## lithium–copper neutral-atom pair in isolation, lowest-energy electronic solution found, vs. two non-interacting atoms
scalar-relativistic PBE0 results
remark: not checked against measurements
interaction energy (0.07 Å apart): 10675.6 eV
interaction energy (0.1 Å apart): 6258.3 eV
interaction energy (0.125 Å apart): 4374.6 eV
interaction energy (0.15 Å apart): 3198.6 eV
interaction energy (0.2 Å apart): 1840.8 eV
interaction energy (0.25 Å apart): 1128.2 eV

## CF<sub>2</sub> adsorbed on Si<sub>0.5</sub>Ge<sub>0.5</sub>(100) with OH on the Si and H on the Ge of each dimer, on alternate sides of the row, coverage 0.82 per nm², reacted: its C on 1 Ge and 1 Si, inserted into a surface bond, and in the surface 1 Ge-Si bond opened
r2SCAN+rVV10 results
remark: not checked against measurements; one random arrangement of the alloy; other products may be lower
reactive adsorption energy from the gas (negative if exothermic): -2.59 eV

## tetragonal-phase HfO<sub>2</sub> with space group P42/nmc, 0% biaxial strain relative to the polar phase's (101) plane, lowest-energy orientation for this phase
LDA results
remark: not checked against measurements
calculated band gap: 4.47 eV

## breakdown of CH<sub>2</sub>C(O)CHC(CH<sub>2</sub>)O already adsorbed on ruthenium (10-15) into CH<sub>2</sub>C(CH)O* and CH<sub>2</sub>CO*
r2SCAN+rVV10//rev-vdW-DF2 results
remark: not checked against measurements
reaction energy (each species adsorbed separately): 0.26 eV